First-principles data

Within DFT (PBEsol), Ga2AlN3 (space group P63mc) is found to have an electron effective mass m* of 0.22 m_e.
ordered Sn<sub>0.25</sub>Ge<sub>0.75</sub> (space group P-6m2) (biaxially strained by +2% in the (0001) plane) was studied in DFT (PBEsol), where its mean atomic volume equals 27 Å3/atom.
Pt<sub>3</sub>Se<sub>2</sub>Te<sub>4</sub> (space group C2/m) (C2/m configuration, 44% heteroatomic pairs) was studied in MACE-MPA-0 (machine-learned potential) (remark: doubtful: it includes the strain energy of another functional's geometry), where its total-energy difference E − E(ordered Cm) equals -4.379 meV per atom.
Within PET-OMat-S (machine-learned potential), ordered In<sub>0.5</sub>Ga<sub>0.5</sub>P (space group Cm) (biaxially strained by +0.5% in the (001) plane) is found to have an energy relative to the unstrained structure of 0.454 meV per atom and a half-trace of the in-plane stress tensor (compression negative) of 0.605 GPa.
CaTiMoO6 (space group P312) (+2% uniaxial strain along [0001], other dimensions held) was studied in r2SCAN meta-GGA, where its average nearest-neighbor distance ⟨d<sub>NN</sub>⟩ equals 1.978 Å, its minimum first-shell distance around Mo equals 1.918 Å and its distance from Mo to its farthest first-shell neighbor equals 1.918 Å.
Within DFT (PBE), MgSiSb<sub>2</sub> (space group R-3m) is found to have a DOS near E<sub>F</sub> (about ±0.2 eV) of 0.549 states/eV per atom.
A two-dimensional (2D) nanosheet of Pt<sub>3</sub>SeS<sub>5</sub> (under an in-plane biaxial strain of +0.75%) was studied in DFT (PBE) (remark: doubtful), where its VBM depth below vacuum equals 6.3 eV.
AlBN<sub>2</sub> (space group Amm2) was studied in DFT-LDA, where its calculated minimum vertical band gap equals 2.586 eV.